Simulation summary

With rev-vdW-DF2, we obtain for CHCC(O)CCHCHC adsorbed on Ir(111) a net Bader charge on the adsorbate of -0.83 e, a work function change on adsorption (one adsorbate per 1.03 nm²) of -0.10 eV and a highest harmonic wavenumber of the adsorbate of 3042 cm-1.

With RPBE//rev-vdW-DF2, we obtain for the reaction SiCl2CH2CHCH2* → CH2CHCH2* + SiCl2* on Ni/Si-terminated NiSi(111) (remark: the saddle has no imaginary mode on a rigid slab) an activation barrier from the adsorbed reactant of 1.44 eV.

With optB88-vdW//rev-vdW-DF2, we obtain for the CH2CHCCH adsorbate on Ru(10-15) (remark: the same calculation in rev-vdW-DF2 missed its lab check on binding energies) a harmonic free energy of adsorption at 10 Pa (200 °C) of -2.54 eV, a harmonic free energy of adsorption at 10 Pa (300 °C) of -2.24 eV and a harmonic free energy of adsorption at 10 Pa (400 °C) of -1.95 eV.

With r²SCAN on r²SCAN+rVV10 geometries, we obtain for a Mo atom (in a molecule with no bond to the surface; bonded to 6 C) of intact adsorbed Mo(CO)6 on am-SiO2 with a surface OH concentration of 4.1 per nm² (adsorption density 0.69 nm⁻²) (remark: one small patch, and a learned potential made the glass; the surface is metastable, as it has a lower form) a Bader charge of Mo (ground state) of 1.41 e, a Bader charge of Mo (with the core hole, counting its charge) of 1.13 e and an adsorbate's gain of Bader electrons with the core hole (which overstates the charge transfer) of 0.04.

Calculations on initially bare Mo(100), after adsorbing 1.3 S per nm² (0.79 nm² cell) with r²SCAN+rVV10 (remark: a rebuilt layer, which a real surface needn't reach; r2SCAN+rVV10's magnetism here may be an artefact) yield a mean Bader charge (added S bonded to 5 Mo) of -1.05 e and a mean S-Mo bond length (added S bonded to 5 Mo) of 2.546 Å.

With ωB97X-D3(BJ), we obtain for gaseous Sn(vinyl)4 (name: tetravinyltin) a Sn-C distance (center to ligand) of 2.119 Å, a smallest C-Sn-C angle of 108 degrees and a largest C-Sn-C angle of 112 degrees.

With B3LYP-D4/C-PCM with no outer waters, we obtain for aqueous [Fe(CN)5(H2O)]²⁻ (octahedral, doublet, ligand bound by 5 C; ligand, in any protonation state: cyanide) a shortest bond length from Fe to the ligand's C of 1.917 Å, a longest bond length from Fe to the ligand's C of 1.965 Å and a bond length from Fe to water of 2.038 Å.

With PBEsol (partly with r²SCAN force constants) + T-matrix and Boltzmann transport, we obtain for Sc on Zn's site in ZnInGaO4 (R3m) (ordered model, charge +1, no free-carrier scattering, 1e20 defects/cm³, averaged over directions) (remark: the same calculation in r2SCAN missed its lab check on dopants that give free carriers; the defect's scattering is probably a little low; the real, disordered material conducts heat much less well) a lattice thermal conductivity at 300 K (with only the defect's force-constant change) of 22.5 W/(m K).

With r2SCAN, we obtain for wurtzite ZnO with Mg on 41.7% of the cation sites (stress-free, one quasi-random Zn28Mg20O48 cell, lowest unconstrained path found for polarization reversal in 48 formula units) (remark: not checked against measurements; its saddle is one of uniform reversal) a switching barrier of 47.6 meV per formula unit.

Calculations on a free-standing (-101) film of 5 cation layers cut from monoclinic (P21/c) Hf0.5Zr0.5O2 (Hf and Zr in alternate planes, bare) with r²SCAN+rVV10 (remark: not checked against measurements) yield a mean bond length of O bound to 2 cations (at the face with the higher vacuum level) of 2.02 Å, a mean Bader charge of O bound to 2 cations (at the face with the higher vacuum level) of -1.27 e, a mean bond length of O bound to 3 cations (at the face with the higher vacuum level) of 2.11 Å and a mean Bader charge of O bound to 3 cations (at the face with the higher vacuum level) of -1.31 e.

Calculations on the gas-phase reaction AsH2(iPr) → AsH2 + iPr with ωB97M(2)//PBE0-D3(BJ) yield a bond dissociation enthalpy at 298 K of 252.9 kJ/mol.

With ωB97M-V//ωB97X-D3(BJ), we obtain for the gas-phase dissociation Zr(CF3)(OMe)3⁺ (rearranged) → Zr(OMe)3 + CF3⁺ (remark: not checked against measurements) a dissociation energy at 0 K of 3.63 eV.